Within HSE06 ΔSCF on r2SCAN geometries, the Cr_Ga defect in β-gallium oxide [C2/m, monoclinic] (charge +3, on the Ga site with 4 O at 1.84 to 1.87 Å, atom: Ga with 6 O at 1.88 to 2.37 Å, 3.6 Å from the defect) (remark: such values missed their lab check, which had only other elements) is found to have a Ga 2p XPS chemical shift vs. the equivalent site in the defect-free crystal of 1.11 eV and a Ga 2p core-level shift with respect to the site-averaged pristine bulk value of 1.07 eV. Within PBEsol ΔSCF on r2SCAN geometries, the Mg_Ga defect in zinc blende gallium phosphide (charge -1, atom: Ga with 4 P at 2.32 to 2.37 Å, 3.9 Å from the defect) (remark: such values missed their lab check, which had only other elements; one k-point can split like atoms by about 0.3 eV) is found to have a Ga 2p BE shift vs. pristine crystal of -0.32 eV. Within r2SCAN ΔSCF, a Ga atom (with a share of the trapped electrons; neighbours O at 1.89, 1.90 and 1.94 Å; nearest metal Ga at 2.49 Å; 1.51 Å from the defect) at an O vacancy (charge 0; the missing O was bonded to 3 Ga; nearest metals Ga at 1.5 Å, Ga at 1.5 Å, Ga at 2.4 Å, Ga at 2.9 Å and Ga at 3.3 Å) in amorphous GaZnO_x (Ga/Zn = 5/1) (remark: not checked against measurements; a learned potential made the glass) is found to have a XPS chemical shift ΔEb of the Ga 2p level relative to its mean in the defect-free film of -0.74 eV. Within HSE06 ΔSCF on r2SCAN geometries, a Ga atom (neighbours O at 1.86, 1.89 and 1.93 Å; H at 1.53 Å; nearest metal Ga at 3.12 Å; 1.53 Å from the defect) at interstitial H (charge -1; as H on metal; nearest metals Ga at 1.5 Å, Ga at 2.7 Å, Ga at 2.8 Å, Ga at 2.9 Å and Ga at 3.1 Å) in amorphous InGaO_x (In/Ga = 1/5) (remark: not checked against measurements; a learned potential made the glass; usually not the lowest form at this charge; without the cell's charged background, about 0.2 eV higher per unit of positive charge) is found to have a XPS chemical shift ΔEb of the Ga 2p level relative to its mean in the defect-free film of -0.22 eV.